[r²SCAN] SnSi₂Ge₃ (space group Cm, #8), Cm-ordered: heat of formation = 0.1 eV per atom
[PBE] SnTiS₄ (space group C2/m, #12) (remark: doubtful: it includes the strain energy of another functional's geometry): heat of formation = -0.8 eV per atom
[PBEsol] ordered Sc₀.₅In₀.₅N (space group R-3m, #166): heat of formation = -0.9 eV per atom
[revPBE+D3(BJ)] Ga₄In₃As₇ (space group R3m, #160) (remark: doubtful: it includes the strain energy of another functional's geometry): heat of formation = -0.2 eV per atom
[PBE] Ga2Al3BN6 (space group P3m1): heat of formation = -0.9 eV per atom
[MACE-MPA-0 (machine-learned potential)] Ti₂SrPbO₆ (space group P4mm, #99): heat of formation = -2.9 eV per atom
[PET-MAD-S 1.6 (machine-learned potential)] ZrNbN₂ (space group P-6m2, #187): heat of formation = -1.7 eV per atom
[LDA] GeO (space group Cmce) (remark: doubtful: it includes the strain energy of another functional's geometry): heat of formation = -1.1 eV per atom [measured: GeO (phase not stated): formation enthalpy -261.9 kJ/mol, or -1.357 eV/atom (298.15 K, brown form)]
[MACE-MPA-0 (machine-learned potential)] SrReSbBi (space group I4/mmm) (remark: doubtful: it relaxed to a cell whose proportions differ from the given one's by over 8%): heat of formation = 0.0 eV per atom
[PBE] AuSbSn₂ (space group P-3m1, #164): heat of formation = 0.0 eV per atom
[PBE] Cu2PbZrSe4 (space group Pm) (remark: doubtful: it includes the strain energy of another functional's geometry): heat of formation = -0.6 eV per atom
[PBEsol] YVO3 (space group P63/mmc): heat of formation = -3.0 eV per atom
[MACE-MPA-0 (machine-learned potential)] Li2PtPdZn4 (space group R-3m): heat of formation = -0.5 eV per atom
[PET-OMat-S (machine-learned potential)] Ga₂In₂SbAs₂P (space group Pmm2, #25): heat of formation = -0.2 eV per atom
[r²SCAN] Al₃NiPt (space group P3m1, #156) (remark: doubtful: it includes the strain energy of another functional's geometry): heat of formation = -0.9 eV per atom
[LDA] Cd7SeSTe5 (space group Cm): heat of formation = -0.4 eV per atom
[r2SCAN+rVV10] BiSbSeTe2 (space group R3m) (remark: doubtful: it includes the strain energy of another functional's geometry): heat of formation = -0.3 eV per atom
[PBE+U] Ti₂NiAs₂O₁₀ (space group P2₁/c, #14): heat of formation = -2.4 eV per atom
[LAK] InCuSe₂ (space group Amm2, #38) (remark: doubtful: it includes the strain energy of another functional's geometry): heat of formation = -0.6 eV per atom [measured: InCuSe2 (I-42d): formation enthalpy -200 kJ/mol]
[PBE] HfZr₂C₃ (space group P-3m1, #164): heat of formation = -1.0 eV per atom
[PBEsol] Ruddlesden–Popper NiK₂F₄: heat of formation = -2.3 eV per atom
[revPBE] TiP₂S₆ (space group Fdd2, #43) (remark: doubtful: it includes the strain energy of another functional's geometry): heat of formation = -0.6 eV per atom
[TPSS] B₂NP (space group R3m, #160) (remark: doubtful: it includes the strain energy of another functional's geometry): heat of formation = -0.2 eV per atom
[SevenNet-l3i5 (machine-learned potential)] Al₂GaYN₄ (space group P-42m, #111): heat of formation = -1.0 eV per atom